DFT results

Formula  System  Functional  Remark  Result
the aqueous cleavage of the V-O bond of VO(OH)2-OVO(OH)2 (a cluster model of V2O5) by H2O2 (keeping its O-O bond)  3 further explicit waters, etchant at 1 mol/L, a path on which the metal first binds the new group  ωB97M-V/SMD//B3LYP-D4  this method missed its lab check; the change with temperature is unreliable; the metal has fewer neighbors than in many solids, so may react far more easily than its film; the metal may hold too few waters; ωB97M-V's barriers on metals are below measured ones; forms with a further bridge, which can be much lower, were left out  largest free energy barrier at 80 °C measured from the reactants or any preceding minimum 60.2 kJ mol⁻¹; log10 of the Eyring rate constant per bond (s⁻¹) at 80 °C and 1 M etchant 4.0
substitutional Al impurity at a lattice site 1.8 Å beneath the (100) surface of Rh  -  rev-vdW-DF2  -  height h of Al above the top atoms of the bare surface -1.84 Å; off-site relaxation distance of aluminum 0.01 Å; distance from the aluminum atom to its nearest rhodium neighbor 2.62 Å; net Bader charge of Al 2.01 e; largest atomic displacement in the host lattice 0.03 Å
amorphous InGaZnO4 (cooled at 270 K/ps)  Ga atom (neighbours O at 1.87, 1.87 and 1.87 Å; H at 1.53 Å; nearest metal Zn at 3.02 Å; 1.53 Å from the defect) at an O vacancy holding one H (charge +1; as H on metal; the missing O was bonded to 1 In and 3 Zn; nearest metals Zn at 1.9 Å, Zn at 2.3 Å, In at 2.6 Å, Zn at 2.9 Å and Ga at 3.2 Å)  DFT-r2SCAN  not checked against measurements; a learned potential made the glass; includes a lasting rearrangement of the glass; without the cell's charged background, about 0.2 eV higher per unit of positive charge; with the core hole its sign may differ  initial-state Ga 1s binding energy relative to the average for gallium in the defect-free film -0.63 eV; initial-state gallium 1s core-electron binding energy minus that of the same atom without the defect -1.00 eV
zinc blende BP  tungsten substituting for boron, N_defect = 1e20 cm^-3, charge state -1, free-carrier scattering omitted  HSE06 (partly with r2SCAN force constants) + T-matrix and Boltzmann transport  the same calculation in r2SCAN missed its lab check on dopants that give free carriers; from a small supercell, whose images affect the defect strongly  mode-averaged phonon scattering rate at 1.5 THz due solely to defect-induced mass disorder 1.5 ns⁻¹; mode-averaged phonon scattering rate at 2 THz due solely to defect-induced mass disorder 6.4 ns⁻¹; mode-averaged phonon scattering rate at 3 THz due solely to defect-induced mass disorder 140 ns⁻¹; mode-averaged phonon scattering rate at 4 THz due solely to defect-induced mass disorder 690 ns⁻¹; mode-averaged phonon scattering rate at 6 THz due solely to defect-induced mass disorder 79 ns⁻¹; mode-averaged phonon scattering rate at 8 THz due solely to defect-induced mass disorder 70 ns⁻¹